Simulation summary

Crystal, Symmetry, Case, Functional, Result, measured
AuBI4, P-42c, -, r2SCAN+rVV10, formation energy 0.00 eV/atom, -
Tl2PtBr4, "I4/m, No. 87", -, rev-vdW-DF2, volume 35.2 Å³/atom, -
Li4CaBi2, "R-3m, No. 166", "temperature: 600, doping: 20", scattering in proportion to the density of states in r2SCAN with spin-orbit coupling, "Seebeck coefficient with 10²⁰ electrons per cm³ at 600 K, with scattering in proportion to the density of states -165 μV/K; Seebeck coefficient with 10²⁰ holes per cm³ at 600 K, with scattering in proportion to the density of states 55 μV/K", -
Ga2SiO5, "Pnma, No. 62", -, r2SCAN, formation energy -2.42 eV/atom, -
ICl3 (iodine(III) chloride), "P-1, No. 2", -, a fit to the RPA's screening (on r2SCAN's bands), inverse range of the screening 1.20 Å⁻¹, -
VO (vanadium(II) oxide), "Pmmn, No. 59", -, HSE06, computed band gap 3.32 eV, -
GaSeI, "R3m, No. 160", -, HSE06+D3, computed least direct gap 0.97 eV; density 5.30 g/cm³, GaSeI (phase not stated): density = 4.23 g/cm³
KC2N2, "Immm, No. 71", -, HSE06+D3, computed least direct gap 1.45 eV; density 2.17 g/cm³; energy above competing phases 28 meV/atom, -